[r2SCAN meta-GGA] Si [Fd-3m], cleavage through a sheet of interstitial H in the (111) plane, 1.95 H per nm² or 1 per 4 primitive cells of the plane, neutral cell, cut between atomic planes 2.36 Å apart (remark: may be of another magnetic state; on a k-mesh that may miss the band edges): theoretical energy gap Eg with the separation across the cleavage plane rigidly increased by 2.2 Å = 0.31 eV